Within a fit to the RPA's screening (on r2SCAN's bands), W3MoS8 (space group P-6m2) is found to have a screening wavenumber of 1.37 Å⁻¹.